First-principles data

- tetragonal Al11Zr5 (space group P4mm): r2SCAN interband ε2 (3 eV) 19, interband ε2 (5 eV) 13
- monoclinic Nb2PdS4Se2 (space group C2/m): r2SCAN+rVV10 interband ε2 (3 eV) 12, interband ε2 (5 eV) 9.8
- tetragonal AgHf2In3 (space group P4/mmm): r2SCAN interband ε2 (3 eV) 21, interband ε2 (5 eV) 7.8
- tetragonal CaZn8 (space group I4/mmm): r2SCAN interband ε2 (3 eV) 8.9, interband ε2 (5 eV) 2.9
- hexagonal La2PPd2Sn (space group P-6m2): r2SCAN interband ε2 (0.5 eV) 2.0, interband ε2 (0.75 eV) 23, interband ε2 (1 eV) 32, interband ε2 (1.25 eV) 22, interband ε2 (1.5 eV) 15, interband ε2 (2 eV) 13
- tetragonal BaPdSi2Sn (space group I4mm): r2SCAN interband ε2 (3 eV) 14, interband ε2 (5 eV) 7.2
- monoclinic Au3Sn2Sr (space group C2/m): r2SCAN interband ε2 (3 eV) 13, interband ε2 (5 eV) 4.6
- orthorhombic B10NiTh2 (space group Pbam): r2SCAN interband ε2 (3 eV) 9.8, interband ε2 (5 eV) 10